Crystal, Symmetry, Theory, Remark, Energy difference ΔE with respect to the Pmm2 arrangement having 46% dissimilar-atom pairs [meV/atom]
hafnium zirconium molybdenum nitride (HfZrMo2N4), Cm, revPBE, doubtful: it includes the strain energy of another functional's geometry, -174.5